First-principles data

Crystal	Space group	Method	Result
SnGe8C	No. 160	PBEsol	elastic-constant Debye temperature TD 319.3 K
NiFe	No. 160	r2SCAN	lattice constant a 2.515 Å; lattice parameter c 49.24 Å